First-principles data

1. NaZnAs in P4/nmm, Te substituting for As, under +2.25% of biaxial strain in the (001) plane, 25% Te: PBEsol lattice constant a 4.217 Å, lattice constant c 7.139 Å, mean distance from the doped site to its 4 nearest neighbours 2.805 Å, change in volume per atom 2.855 %
2. Al5PAs3Sb in R3m: LDA lattice constant a 4.028 Å, lattice constant c 49.45 Å
3. Ta2Mo2SSe7 in P3m1: r2SCAN+D3(BJ) lattice constant a 3.362 Å, lattice constant c 25.71 Å
4. BiSb3S3Te3 in Cm, germanium-for-antimony substitution (Ge_Sb) (site 3 of 3), 1/9 substitution: PBE+D3(BJ) lattice constant a 7.037 Å, lattice constant b 4.085 Å, lattice constant c 19.23 Å, mean distance from the doped site to its 3 nearest neighbours 2.639 Å, change in volume per atom -1.638 %
5. GeSi5N8 in Pm: PBEsol lattice constant a 7.677 Å, lattice constant b 2.938 Å, lattice constant c 7.701 Å, density 3.581 g/cm³, mean distance to the nearest neighbour 1.742 Å, β of the conventional cell 119.8 °
6. Li6F5Cl in P2/m, sulfur-for-fluorine substitution (S_F) (site 2 of 3), 1/10 substitution: PBE lattice constant a 5.222 Å, lattice constant b 3.138 Å, mean distance from the doped site to its 2 nearest neighbours 2.453 Å, change in volume per atom 5.114 %
7. HfTi2MoN4 in P3m1, Zr substituting for Hf, 1 in 4: PBE lattice constant a 2.972 Å, lattice constant c 10.74 Å, mean distance from the doped site to its 6 nearest neighbours 2.268 Å, change in volume per atom 0.229 %
8. Hf3C2N, (001)-oriented slab, thickness: approx. 14 Å: PBEsol lattice constant a 3.230 Å, mean distance to the nearest neighbour 2.217 Å, height between the outermost atoms 11.35 Å
9. MnNiSeTe in P3m1, phosphorus-for-tellurium substitution (P_Te), 25% P-doped: PBE lattice constant a 3.799 Å, lattice constant c 5.705 Å, mean distance from the doped site to its 6 nearest neighbours 2.302 Å, change in volume per atom -5.297 %
10. WMo2ReSe8 in Imm2, P substituting for Se (site 3 of 4), 6.25% P: r2SCAN+D3(BJ) lattice constant a 3.305 Å, lattice constant b 25.54 Å, lattice constant c 5.673 Å, mean distance from the doped site to its 3 nearest neighbours 2.415 Å, change in volume per atom -2.241 %
11. Si4Ge3C in P-43m, Bi substituting for Ge, 1 in 24: LDA lattice constant a 5.215 Å, mean distance from the doped site to its 4 nearest neighbours 2.580 Å, change in volume per atom 1.213 %
12. SnSi2Ge3 in P1: PBEsol lattice constant a 4.048 Å, lattice constant b 5.745 Å, lattice constant c 7.012 Å, density 4.615 g/cm³, mean distance to the nearest neighbour 2.427 Å, mean distance from Sn to its 4 nearest neighbours 2.604 Å
13. ε-Cu3Sn in Pmmn, Ag substituting for Cu (site 1 of 2), 16.7% Ag: PBEsol lattice constant a 4.314 Å, lattice constant b 5.684 Å, lattice constant c 4.774 Å, mean distance from the doped site to its 12 nearest neighbours 2.807 Å, change in volume per atom 5.640 %
14. Ba2ZrSnO6 in Fm-3m, titanium-for-tin substitution (Ti_Sn), 1/4 substitution: PBE lattice constant a 8.379 Å, mean distance from the doped site to its 6 nearest neighbours 2.028 Å, change in volume per atom -1.345 %
15. Ga2AlAs3 in Imm2: PBEsol lattice constant a 4.025 Å, lattice constant b 12.07 Å, lattice constant c 5.684 Å
16. GeSSe in P-3m1, indium-for-germanium substitution (In_Ge) (next to 6 Se), 12.5% In-doped: r2SCAN+D3(BJ) lattice constant a 3.516 Å, lattice constant c 12.14 Å, mean distance from the doped site to its 6 nearest neighbours 2.648 Å, change in volume per atom 1.822 %
17. BiSbSe2I2 in Pmn21, phosphorus-for-selenium substitution (P_Se) (next to 1 Bi and 2 Sb), 1/8 substitution: PBE+D3(BJ) lattice constant a 4.109 Å, lattice constant b 8.644 Å, lattice constant c 10.50 Å, mean distance from the doped site to its 3 nearest neighbours 2.660 Å, change in volume per atom -0.749 %
18. Cd3Hg2Se5 in I-4m2: PBEsol lattice constant a 4.336 Å, lattice constant c 30.36 Å, density 6.594 g/cm³, mean distance to the nearest neighbour 2.643 Å, shortest distance between two atoms 2.639 Å
19. Hf2Sn2PtSe10 in P3m1: rev-vdW-DF2 lattice constant a 3.787 Å
20. FePtNi in P3m1, cobalt-for-iron substitution (Co_Fe), 11.1% Co doping, -1% biaxial strain in the (0001) plane: PBE lattice constant a 2.647 Å, lattice constant c 6.400 Å, mean distance from the doped site to its 12 nearest neighbours 2.607 Å, change in volume per atom -0.120 %
21. Ru, (0001)-oriented slab, thickness: approx. 11 Å: PBE lattice constant a 2.719 Å, mean distance to the nearest neighbour 2.610 Å, height between the outermost atoms 8.446 Å
22. MgZnO2 in Ama2, aluminum-for-zinc substitution (Al_Zn) (site 1 of 2), 1/8 substitution: PBE lattice constant a 6.565 Å, lattice constant b 7.870 Å, lattice constant c 7.937 Å, mean distance from the doped site to its 4 nearest neighbours 1.815 Å, change in volume per atom -0.073 %
23. InGaSe2 in P63mc: PBE+D3(BJ) lattice constant a 3.893 Å, lattice constant c 16.41 Å, density 5.282 g/cm³, mean distance to the nearest neighbour 2.571 Å, mean spacing of the layers 8.204 Å
24. GeBiSbTe4 in R3m, gallium-for-germanium substitution (Ga_Ge), 1/4 substitution: rev-vdW-DF2 lattice constant a 4.302 Å, lattice constant c 41.47 Å, mean distance from the doped site to its 3 nearest neighbours 2.854 Å, change in volume per atom -0.532 %